r²SCAN+rVV10 predicts that H2 adsorbed on a full inhibitor layer of trimethoxy(propyl)silane (bound by Si(nPr)(OMe)3 → SiC5H13O2* + CH2O* + ½ H2; 2.0 per nm²) on clean (110) surface of tungsten (supercell area of 1.48 nm²) (remark: the reference surface relaxed to a lower form) has a nearest molecule-to-surface H-H distance of 2.58 angstrom and a net Bader charge on the adsorbed molecule of 0.00 e.